Simulation summary

Co4Ag3 in R-3m, #166, under uniaxial strain of +1.5% in the [11-20] direction
functional: EAM (force field)
strain energy: 1.241 meV atom⁻¹
applied uniaxial stress (σ > 0 for tension): 1.879 GPa